First-principles data

r²SCAN run on SrLa₅Zn₄ intermetallic (No. 123) finished: net magnetization = 0.0 μB per atom